First-principles data

Task: estimate the r²SCAN+rVV10 result for the (100) surface of Sn5TeSe4 [I4] (ending in half a plane of SnTe over SnSe).
Answer: surface energy 0.3 J/m2

Q: What does r²SCAN give for the (131) surface of Ca5AgO6 [C2/m] (ending in Ca5AgO6 over Ca5AgO6)?
A: The surface energy is 0.8 J/m2.

Task: estimate the r²SCAN result for a (110)-oriented surface of L12 Mn3Ge (top layer half a plane of Mn, then MnGe).
Answer: surface energy 1.6 J/m2

Q: What does r²SCAN give for a (001)-oriented surface of ZrTa2N [P4/nmm, #129] (top layer ZrN, then Ta)?
A: The surface energy is 1.9 J/m2.